| crystal | symmetry | case | method | formation energy [eV/atom] |
|---|---|---|---|---|
| Mn1 Nb8 O7 | P4/mmm | - | DFT (r2SCAN) | -1.88 |
| As1 La4 O2 | P3 | - | r2SCAN+rVV10 | -2.22 |
| Cd1 Cu2 Se2 Si1 Te2 | Fmm2 | - | HSEsol | -0.39 |
| At2 Ge1 | P-3m1 | - | vdW-DF-cx | -0.21 |
| Ag1 Al1 O6 Ti2 | P21/m | - | DFT (r2SCAN) | -2.76 |
| ScCrO4 | I41/amd | - | r2SCAN+U | -2.65 |
| In2MoO6 | Pbcn | - | r2SCAN+rVV10 | -1.98 |
| NiB12 | R-3m | - | DFT (r2SCAN) | 0.10 |
| SrNiHf2O6 | P212121 | - | r2SCAN+U | -3.22 |
| Ba2 Sc2 Se5 | P-1 | - | DFT (r2SCAN) | -2.15 |
| Cu2 Hg1 Si1 Te4 | Pmn21 | non-spin-polarized | r2SCAN+rVV10 | -0.12 |
| Cu2 O5 Ru2 | P-1 | - | DFT (r2SCAN) | -0.91 |
| Ag2 Be2 S5 Sn1 | Pc | - | r2SCAN+rVV10 | -0.65 |
| Ba4 Co1 S5 | P4/nmm | - | DFT (r2SCAN) | -2.02 |
| Zr5Pb3O | P63/mcm | - | DFT (r2SCAN) | -0.91 |
| N5 Ta1 Y2 Zn2 | P1 | - | DFT (r2SCAN) | -1.16 |
| SnNbF6 | P-1 | - | HSE06+D3 | -2.74 |
| Co1 Cu2 Se3 | Cm | - | r2SCAN+rVV10 | -0.13 |
| As1 Fe1 Mg1 | P4/nmm | non-spin-polarized | DFT (r2SCAN) | -0.17 |
| VPt2Sb3 | R-3c | - | r2SCAN+rVV10 | -0.35 |
| CsRuClO6 | C2 | - | DFT (r2SCAN) | -0.86 |
| In3WN5 | P21 | - | DFT (r2SCAN) | -0.13 |
| LiBe2H3(BH4)2 | I-4 | - | DFT (r2SCAN) | -0.17 |
| Au1 Nb1 Se4 | P21/c | - | r2SCAN+rVV10 | -0.54 |